First-principles data

Within PET-MAD-S 1.6 (machine-learned potential), RuNiGe4 (space group R-3m) (+2% uniaxial strain along [11-20], other dimensions held) is found to have an E_strain of 2.619 meV/atom and a σ (uniaxial, tension positive) of 2.591 GPa.
VNbCN (space group P4/mmm) (-2.4% biaxial strain in the (001) plane) was studied in PET-OMAD-S (machine-learned potential), where its E_strain equals 27.62 meV/atom and its mean in-plane stress σ_∥ (positive = tensile) equals -20.53 GPa.